α-cristobalite SiO2(101) surface with 4.9 single silanols/nm², etch step (*O)3Si(CH3) + HCl(g) → (*O)3SiCl + CH4(g) (HCl replacing CH3), 1.63 nm² cell
functional: r2SCAN+rVV10
remark: charges from the smooth valence density
q_Bader(reacting Si) at the TS: 3.16 e
q_Bader(reacting C) at the TS: -0.38 e
q_Bader(reacting Cl) at the TS: -0.71 e
q_Bader(reacting H) at the TS: 0.02 e

Nd-substituted polar orthorhombic ZrO2 with Nd on 12.5% of cation sites and 3.12% of the O sites vacant to compensate it, stress-free, one quasi-random Zr28Nd4O62 cell, single domain, axis 1 the long one and 3 along the polarization as counted from fluorite
functional: HSE06
remark: not checked against measurements; the polar phase is strongly distorted
piezoelectric tensor component d33: 0.6 pm/V
piezoelectric tensor component d31: -0.8 pm/V
piezoelectric tensor component d32: -1.5 pm/V
piezoelectric tensor component d15: 2.8 pm/V
piezoelectric tensor component d24: 11.1 pm/V
thin-film piezoelectric coefficient d33,f along c, substrate-clamped: -0.10 pm/V

diffusion of the Si self-interstitial along the coincidence interface of Si-terminated CoSi2(111) with N-terminated wurtzite AlN(000-1), matched at 9:13 surface cells, rotated by 13.9°, AlN strained by 0.7% and 0.7%
functional: PBEsol
remark: the same calculation in r2SCAN missed its lab check; an idealized interface; the defect's lowest form includes an antisite, and might come apart
lowest-direction migration energy relative to bulk: -1.24 eV
migration barrier in the easiest direction minus the bulk's, plus the segregation energy: -2.87 eV

N(CH3)3* → CH3N(CH2)CH3* + H* on Al/Co-terminated CoAl(110)
functional: RPBE//rev-vdW-DF2
ETS − EIS, with the adsorbed reactant as initial state: 0.80 eV
Ea,app (from the gas-phase reactant): 0.73 eV

Ag at the Cu/TaN coincidence phase boundary, (111) plane of Cu against the Ta-terminated (0001) plane of WC-type TaN, substituting for Cu 1.1 Å from the interface plane, one solute atom per 0.66 nm², matched at 4:3 surface cells, rotated by 30°, TaN strained by -0.6% and -0.6%
functional: r²SCAN
remark: not checked against measurements; an idealized interface, with no sites tried inside the TaN
E_seg relative to a substitutional site in bulk Cu (negative if bound): 0.25 eV

clean Si(001)-2×1, reaction GeH3SiH3(g) → GeH2SiH3* + H* (dissociative adsorption) at the two atoms of one dimer (bare Si and bare Si), 2.36 nm² cell
functional: r2SCAN+rVV10
change in outward dipole moment per cell from the initial surface to the transition state: 0.43 e Å
Hirshfeld charge at the TS geometry of the Ge atom taking part in the reaction: 0.24 e
Hirshfeld charge at the TS geometry of the H atom taking part in the reaction: -0.06 e
change in the cell's outward dipole (with the products adsorbed, from the surface before the step): 0.31 e Å

InGaZnO4 [P2/m], vacancy of In next to a vacancy of O, with its cations ordered, on the In site with 6 O neighbours at a mean 2.19 Å and the O site with 3 In + 1 Zn neighbours at a mean 2.12 Å, net spin 1 μB at charge +2 and 2 μB at charge +1, in a metastable form at charge +2
functional: HISS
remark: may be a broken-symmetry spin state; one charge is never the lowest (negative U); this method missed its lab check
(+2/+1) defect level above the top of the valence band: 0.39 eV
(+2/+1) defect level below the bottom of the conduction band: 3.65 eV

WSi2 (tungsten silicide) [#139], C11b structure, in compression along [110], other stresses relaxed
functional: RPBE
remark: not checked against measurements; in r2SCAN an instability sets in before the peak
compressive σ_ideal (Cauchy stress, first peak): 88.7 GPa
engineering compressive strain at the ideal compressive strength: 17.2 %

surface step NO* -> N* + O* on MnP-type RhSi (011), Si-terminated, in the b < a < c axis setting
functional: harmonic transition-state theory on RPBE//rev-vdW-DF2
200 °C forward rate constant, log10(k/s⁻¹): 8.8
300 °C forward rate constant, log10(k/s⁻¹): 9.6
400 °C forward rate constant, log10(k/s⁻¹): 10.1
log10 of the reverse rate coefficient in s⁻¹ per surface site at 300 °C, for unit coverages of the reacting species: -0.3

loss of one H atom from adsorbed CH3C(CH2)OH to the Ir(211) surface, leaving CH3C(CH)OH* and H*
functional: RPBE//rev-vdW-DF2
remark: not checked against measurements
ΔE of reaction with adsorbates at infinite separation: -0.50 eV

amorphous In-Zn mixed oxide with a molar In-to-Zn ratio of 1:3, O atom (bonded to 4 Zn; 2.62 Å from the defect) at interstitial H (charge -1; as H on metal; nearest metals Zn at 1.8 Å, Zn at 1.9 Å, In at 2.1 Å, Zn at 2.9 Å and Zn at 3.0 Å)
functional: r²SCAN
remark: not checked against measurements; a learned potential made the glass; usually not the lowest form at this charge; without the cell's charged background, about 0.2 eV higher per unit of positive charge; with the core hole its sign may differ
initial-state ΔBE(O 1s) vs. the O mean in the defect-free film: -0.45 eV
ΔEB(O 1s, initial state) with respect to the same site in the defect-free cell: -0.38 eV

gas-phase dissociation FeMe2 → FeMe + CH3
functional: B2GP-PLYP-D3(BJ)//ωB97X-D3(BJ)
remark: not checked against measurements; spin-contaminated
BDE at 0 K: 2.78 eV